{"compound": "6-cation-layer free-standing (101̄0) slab of hexagonal wurtzite ZnO (P63mc)", "system": "2×1 cell, with 1 × (O replaced by 2 F) on each face per 34 Å² cell", "method": "r2SCAN+rVV10", "remark": "not checked against measurements", "ECoN in cation layer 1 from the surface (mean of both sides)": 3.9, "ECoN in cation layer 2 from the surface (mean of both sides)": 4.0, "ECoN in cation layer 3 from the surface (mean of both sides)": 4.0}
{"compound": "a free-standing (001) film of 5 cation layers cut from brookite (Pbca) TiO2", "system": "indexed on a 9.2 × 5.4 × 5.1 Å cell, bare", "method": "r2SCAN+rVV10", "remark": "not checked against measurements", "ECoN in cation layer 1 from the surface (mean of both sides)": 4.2, "ECoN in cation layer 2 from the surface (mean of both sides)": 5.1, "ECoN in cation layer 3 from the surface (mean of both sides)": 5.7}